ordered In$_{0.5}$Ga$_{0.5}$Se$_{0.5}$Te$_{0.5}$ (No. 187)
functional: PBE+D3(BJ)
a-axis lattice constant: 4.051 Å
c-axis length: 16.68 Å

ZnSiN$_{2}$ (No. 166)
functional: DFT-PBE
a-axis lattice constant: 2.844 Å
c-axis length: 15.09 Å
density ρ: 5.727 g/cm³
mean nearest-neighbour distance: 2.003 Å
smallest interatomic separation: 1.928 Å

BiSbSe$_{3}$ (No. 160)
functional: PBE+D3(BJ)
a-axis lattice constant: 4.082 Å
c-axis length: 28.21 Å
density ρ: 6.949 g/cm³
mean nearest-neighbour distance: 2.862 Å
average interlayer distance d: 9.402 Å

sulvanite Cu$_{3}$NbS$_{4}$ (No. 215), P$_\text{S}$ center, 6.25% P
functional: DFT-PBEsol
a-axis lattice constant: 5.413 Å
mean distance between the dopant and its 4 nearest neighbours: 2.320 Å
ΔV/V (per-atom volumes): 0.017 %

Ag3In (P-6m2), Au substituting for Ag (next to 9 Ag and 3 In), 16.7% Au
functional: DFT-PBE
a-axis lattice constant: 3.085 Å
c-axis length: 9.443 Å
mean distance between the dopant and its 12 nearest neighbours: 3.013 Å
ΔV/V (per-atom volumes): -0.109 %

ordered Hf$_{0.5}$Zr$_{0.5}$N (No. 187)
functional: DFT (r2SCAN)
a-axis lattice constant: 3.160 Å
c-axis length: 5.454 Å

C, F$_\text{C}$ center in a sheet, 1 in 32
functional: DFT-PBEsol
a-axis lattice constant: 2.422 Å
out-of-plane distance between the outermost atoms: 1.991 Å
mean distance between the dopant and its 3 nearest neighbours: 2.019 Å
relative change in area per atom: -2.197 %

MoWO6 (P4mm)
functional: DFT-PBE
a-axis lattice constant: 5.313 Å

cubic SrTiO$_{3}$, Pb$_\text{Sr}$ center, 1 in 7
functional: DFT-PBEsol
a-axis lattice constant: 3.897 Å
mean distance between the dopant and its 12 nearest neighbours: 2.777 Å
ΔV/V (per-atom volumes): 0.309 %

Ga2TeSe (P3m1)
functional: PBE+D3(BJ)
a-axis lattice constant: 3.938 Å
c-axis length: 32.43 Å

Ca4AlBi (P4mm)
functional: DFT-PBE
a-axis lattice constant: 4.856 Å
c-axis length: 8.489 Å

LaTi$_{3}$Si$_{4}$ (No. 6)
functional: DFT (LDA)
a-axis lattice constant: 5.174 Å
lattice parameter b: 3.648 Å
c-axis length: 7.135 Å

Mo2Se3Te (P3m1), under -1.5% of biaxial strain in the (0001) plane
functional: PBE+D3(BJ)
a-axis lattice constant: 3.281 Å
c-axis length: 13.05 Å

Li$_{5}$TlIn (No. 160)
functional: DFT (LDA)
a-axis lattice constant: 4.559 Å
c-axis length: 19.78 Å

Ga$_{3}$Al$_{3}$P$_{2}$As$_{4}$ (No. 8), Hg$_\text{Al}$ center (next to 4 As), 16.7% Hg
functional: DFT-PBE
a-axis lattice constant: 13.37 Å
lattice parameter b: 3.985 Å
c-axis length: 11.49 Å
mean distance between the dopant and its 4 nearest neighbours: 2.628 Å
ΔV/V (per-atom volumes): 1.712 %

InGa$_{3}$Al$_{2}$N$_{6}$ (No. 156)
functional: DFT-PBEsol
a-axis lattice constant: 3.203 Å
c-axis length: 15.82 Å